zinc-blende GaAs (F-43m), Si on As's site next to a vacancy of Ga, charge -1, spin 1/2, about Cs symmetry, nucleus: Ga with 4 As at 2.45 to 2.47 Å, 2.46 Å from the atom with the most spin, mean of 2 alike by HSE (remark: this charge is never the stable one; the isotropic part lacks core polarization) → gallium-69 hyperfine parameter along the principal axis of weakest coupling -29.7 MHz, ⁶⁹Ga principal hyperfine coupling constant (second largest in magnitude) -45.0 MHz, principal value of A(⁶⁹Ga) with the greatest magnitude -48.5 MHz
Aurivillius-phase SBT (Cmc21), Ga_Bi defect by HSE (remark: a charge may not be stable; a lower state may be missing; the host's gap is unsure) → (2−/0) thermodynamic transition level below the conduction band edge 0.13 eV
Si0.5Ge0.5(100), with OH on each dimer's Si and H on its Ge, on alternate sides of the row, band of the rock of CH3 bonded to N (the 3rd highest in wavenumber of 3 such; 6 modes per cell) at the reacting site after the step O-H* + Hf(NMe2)4 → O-Hf(NMe2)3* + HNMe2, 1.2 nm² cell by rev-vdW-DF2 (remark: one random arrangement of the alloy; the product may have lower forms) → intensity-weighted band center in the harmonic approximation 1052 1/cm
dissociation of adsorbed AlH(CH3)2 into adsorbed AlH(CH3) and CH3 on the Al/Ni-terminated NiAl(110) surface bearing 3.7 cyclopentadienyl (Cp) per nm², in-plane cell area 1.64 nm² by harmonic transition-state theory on optB88-vdW//rev-vdW-DF2 (remark: the same calculation in rev-vdW-DF2 missed its lab check on clean surfaces' barriers; the layer rearranges into a higher form than its reference, and a lower one may exist; the barrier may be far too high, as the path may not begin at the reactant's lowest pose) → log10 of the rate constant of the forward reaction in s⁻¹ at 200 °C 4.8, log10 of the rate constant of the forward reaction in s⁻¹ at 300 °C 6.1, log10 of the rate constant of the forward reaction in s⁻¹ at 400 °C 7.0
gaseous Sn(OtBu)3, name: tris(tert-butoxo)tin by G0W0@ωB97X-D3(BJ)//ωB97X-D3(BJ) (remark: not checked against measurements) → electron binding energy of occupied level 19, numbered downward from the highest with degenerate levels taken together 18.7 eV, electron binding energy of occupied level 20, numbered downward from the highest with degenerate levels taken together 22.3 eV, electron binding energy of occupied level 21, numbered downward from the highest with degenerate levels taken together 24.6 eV, electron binding energy of occupied level 22, numbered downward from the highest with degenerate levels taken together 29.7 eV, electron binding energy of occupied level 23, numbered downward from the highest with degenerate levels taken together 30.2 eV
bare monoclinic HfO2(001), ordered monolayer of the thiol C11H25NS (R-SH → RS* + H*, R = 11-aminoundecyl, H* on a surface anion), 3.79 molecules per nm², 1 per cell by r2SCAN+rVV10 on rev-vdW-DF2 geometries (remark: this kind of calculation missed its lab check; such changes were mostly too negative; the surface may rebuild to a lower form) → change in work function after coating, taken as the vacuum-level step with band bending neglected -1.13 eV
bare GaN(10-10) surface, reaction N2H4 → NHNH2* + H* (dissociative adsorption), A = 0.99 nm² per surface cell by r2SCAN+rVV10 (remark: this method missed its lab check on barriers) → barrier height referenced to the adsorbed state 0.14 eV, transition-state energy relative to the separated reactants -2.01 eV, reverse barrier 0.61 eV
the reaction SiH4* → SiH3* + H* on Mo(110) precovered with 6.2 I per nm², 1.12 nm² cell by r2SCAN+rVV10//rev-vdW-DF2 (remark: the same calculation in rev-vdW-DF2 missed its lab check on clean surfaces' barriers; the layer rearranges into a higher form than its reference, and a lower one may exist; it may split as it lands; the saddle is mainly another motion than the bond's breaking) → activation energy (Ea) relative to the adsorbed reactant state 0.35 eV
iridium (Fm-3m), Ru randomly substituted for Ir, 5.8 defects per 100 lattice sites by r2SCAN on PBEsol geometries → approx. Ir share of PDOS(EF) 93 %, approx. Ru share of PDOS(EF) 7 %
N on O's site near the interface of amorphous Al2O3 on amorphous InGaZn4O7, 0.0 Å into the amorphous Al2O3 from interface 1, at a site bonded to 2 Al + 2 Zn by HSE (remark: one site in one model; a metastable level; this method missed its lab check; includes rebonding) → vertical charge transition level above the VBM of amorphous InGaZn4O7 (charge 0 → -1) 2.87 eV, ionic relaxation energy in charge state -1 after a vertical transition from charge state 0 1.48 eV, vertical charge transition level above the VBM of amorphous InGaZn4O7 (charge -1 → 0) 0.15 eV, ionic relaxation energy in charge state 0 after a vertical transition from charge state -1 1.24 eV, mass-weighted atomic displacement on charge capture or emission, ΔQ (0/-1) 6.2 amu^½ Å
β-silicon nitride, V_N–Al_Si pair, N sublattice position coordinated by 3 Si atoms, mean separation 1.73 Å, total spin magnetization 0 μB (charge state 0), 1 μB (charge state -1) by DD-r2SCAN → (−/0) thermodynamic transition level above the valence band edge 4.09 eV, (−/0) thermodynamic transition level below the conduction band edge 2.86 eV
water-induced rupture of the Ge–Ge bond in the model germanium cluster Ge(OH)3-GeH3 with the aid of H3PO4 in aqueous medium, with 3 extra explicit water molecules and 1 M etchant, via an associative route by ωB97M-V/C-PCM//B3LYP-D4 (remark: this method missed its lab check) → G(INT4) − G(separated reactants), bond broken, new group on the center, 25 °C 170.0 kJ mol⁻¹, Gibbs energy ΔG of the post-reactive complex relative to the reactants at infinite separation (25 °C) 32.4 kJ mol⁻¹
a-InGaO (In:Ga = 1:5), Ga atom (neighbours O at 1.80, 1.83 and 1.85 Å; H at 1.71 Å; nearest metal Ga at 3.04 Å; 1.71 Å from the defect) at an O vacancy holding two H (charge +2; as one H on metal and a hydroxyl; the missing O was bonded to 3 Ga; nearest metals Ga at 1.9 Å, Ga at 1.9 Å, Ga at 3.1 Å, Ga at 3.8 Å and Ga at 3.9 Å) by r2SCAN ΔSCF (remark: not checked against measurements; a learned potential made the glass; without the cell's charged background, about 0.2 eV higher per unit of positive charge) → Ga 2p core-level binding energy shift relative to the Ga average in the defect-free film 0.39 eV
perovskite SrZrO3 with 2 Ta for Zr and 1 Sr vacancy in 8 formula units, lowest arrangement found, stress-free, space group P1, pseudocubic axes a ≤ b ≤ c by PBEsol on r2SCAN+rVV10 geometries (remark: not checked against measurements) → site-averaged aa component of the Sr Born effective charge tensor 2.46 e, site-averaged b-axis Born effective charge of strontium 2.50 e, mean Born effective charge Z*cc of Sr 2.52 e, site-averaged aa component of the Zr Born effective charge tensor 6.14 e, site-averaged b-axis Born effective charge of zirconium 6.05 e, mean Born effective charge Z*cc of Zr 6.23 e
bare monoclinic WO3(001), etch step Br2(g) → Br (on 1 O) + Br (on 1 W) (Br2 breaking its Br-Br bond), 1.08 nm² cell by r2SCAN+rVV10 (remark: not checked against measurements) → E(TS) − E(adsorbed state) 1.57 eV, transition-state energy relative to the separated reactants 0.97 eV, reverse barrier 0.36 eV, overall activation energy, taken as the largest climb from any state to a later one 1.57 eV
gas-phase reaction between MoO2Cl2 and HF yielding the addition product MoO(OH)Cl2F by transition-state theory with Eckart tunneling on ωB97M-V//ωB97X-D3(BJ) (remark: not checked against measurements; may be far slower at low pressure) → base-10 logarithm of the limiting high-pressure rate constant k∞ in cm³ molecule⁻¹ s⁻¹ at 100 °C -21.6, base-10 logarithm of the limiting high-pressure rate constant k∞ in cm³ molecule⁻¹ s⁻¹ at 200 °C -19.9, base-10 logarithm of the limiting high-pressure rate constant k∞ in cm³ molecule⁻¹ s⁻¹ at 300 °C -18.7, base-10 logarithm of the limiting high-pressure rate constant k∞ in cm³ molecule⁻¹ s⁻¹ at 400 °C -17.9